1. rock salt lead(II) selenide, (110) facet, d_slab = 8.6 Å: HSE06@PBE ionization potential 5.06 eV